First-principles data

Calculations on HfSeH2 [Pmn21] with HSE06 yield a min. optical phonon freq. at Γ (imag. as negative) of 86.56 cm^-1.